First-principles data

Within r2SCAN + one-dimensional multiphonon theory with HSE06 coupling, Y on Hf's site next to a vacancy of O in monoclinic HfO2 (space group P21/c) (on the O site with 3 Hf neighbours at a mean 2.08 Å, net spin 1 μB at charge 0 and 0 μB at charge -1) (remark: other routes probably dominate; depends on where the coupling is taken; such values missed their lab check badly, and real capture can be far faster) is found to have a direct multiphonon electron capture cross-section at room temperature, charge state 0 of 2.9e-16 cm².
Within HSE06 + one-dimensional multiphonon theory, F on O's site in θ-Al2O3 (space group C2/m) (on the O site with 3 Al neighbours at a mean 1.79 Å, net spin 0 μB at charge +1 and 1 μB at charge 0, in a metastable form at charge +1) (remark: one charge is never the lowest (negative U); from an extrapolated curve; other routes probably dominate; such values missed their lab check badly, and real capture can be far faster) is found to have a direct multiphonon electron capture cross-section at room temperature, charge state +1 of 3.6e-17 cm², a direct multiphonon electron capture cross-section at 150 K, charge state +1 of 3.5e-19 cm², a direct multiphonon electron capture cross-section at 450 K, charge state +1 of 5e-16 cm², a direct multiphonon rate coefficient for electron capture at room temperature into the defect with initial charge q = +1 of 6.8e-10 cm³/s and a thermal activation energy of σn near 300 K, electron capture at q = +1 of 0.18 eV.
Within r2SCAN + one-dimensional multiphonon theory with HSE06 coupling, a Hf–Na defect pair (Hf(Si)–Naᵢ) in low quartz (silicon(IV) oxide) (spin-polarized, total moment 0 μB at charge state +1 and 1 μB at charge state 0) (remark: one charge is never the lowest (negative U); from an extrapolated curve; near or past the s-wave limit, so it only shows fast capture; such values missed their lab check badly, and real capture can be far faster) is found to have a direct multiphonon electron capture cross-section at room temperature, charge state +1 of 5.3e-13 cm².
A Be–Zn defect pair (Be(Ga)–Zn(Ga)) in wurtzite gallium mononitride (space group P6₃mc) (spin-polarized, total moment 1 μB at charge state -1 and 0 μB at charge state -2) was studied in r2SCAN + one-dimensional multiphonon theory with HSE06 coupling (remark: the pair isn't bound at some charges; such values missed their lab check badly, and real capture can be far faster), where its direct multiphonon electron capture cross-section at room temperature, charge state -1 equals 1.6e-24 cm².
An Al–Al defect pair (Al(Si)–Al(Si)) in diamond cubic elemental silicon (spin-polarized, total moment 0 μB at charge state 0 and 1 μB at charge state -1) was studied in r2SCAN + one-dimensional multiphonon theory with HSE06 coupling (remark: such values missed their lab check badly, and real capture can be far faster), where its direct multiphonon electron capture cross-section at room temperature, charge state 0 equals 7.4e-18 cm².
Within DD-r2SCAN + one-dimensional multiphonon theory with HSE06 coupling, a Zn-for-Si substitution (Zn(Si)) in zinc-blende carborundum (spin-polarized, total moment 1 μB at charge state -1 and 0 μB at charge state -2) (remark: from an extrapolated curve; other routes probably dominate; such values missed their lab check badly, and real capture can be far faster) is found to have a hole trapping cross-section at room temperature, direct multiphonon mechanism, trap charge -2 before capture of 7.4e-19 cm².
A Mn-for-In substitution (Mn(In)) in cubic diindium trioxide (6-fold O-coordinated In site, mean distance 2.18 Å, total magnetic moment 3 μB for q = +1 and 4 μB for q = 0, metastable configuration for q = 0) was studied in DD-r2SCAN + one-dimensional multiphonon theory with HSE06 coupling (remark: other routes probably dominate; depends on where the coupling is taken; such values missed their lab check badly, and real capture can be far faster), where its direct multiphonon electron capture cross-section at room temperature, charge state +1 equals 4.6e-15 cm².
Within r2SCAN + one-dimensional multiphonon theory with HSE06 coupling, Ge on Zn's site in zinc-blende ZnSe (space group F-43m) (net spin 0 μB at charge +2 and 1 μB at charge +1) (remark: from an extrapolated curve; other routes probably dominate; such values missed their lab check badly, and real capture can be far faster) is found to have a direct multiphonon electron capture cross-section at room temperature, charge state +2 of 1.4e-15 cm².